First-principles data

Within HSE, Cs2 F6 K1 Zn1 [Fm3̄m, No. 225] is found to have a computed band gap of 0.94 eV. Se on Al's site in amorphous AlN (mean over sites) was studied in HSE (remark: this method failed its lab check in oxides; a learned potential made the glass; the carrier often lies away from the defect), where its transition level (3+/+) above Ev equals 0.39 eV and its transition level (3+/+) below Ec equals 3.12 eV.